Computed values

Compound & Case & Functional & Remark & Base-10 logarithm of the dilute-gas permeability P in mol/(m s Pa) at 25 °C, median across 5 cells & Base-10 logarithm of the dilute-gas permeability P in mol/(m s Pa) at 200 °C, median across 5 cells & Base-10 logarithm of the dilute-gas permeability P in mol/(m s Pa) at 400 °C, median across 5 cells & Base-10 logarithm of the dilute-gas permeability P in mol/(m s Pa) at 900 °C, median across 5 cells \\
\hline
a-SiO$_2$ & one Ar atom & transition-state theory on r2SCAN on r2SCAN+rVV10 geometries & not checked against measurements; a learned potential made the glass; uncertain by an order of magnitude or more & -37.9 & -29.1 & -24.6 & -20.1 \\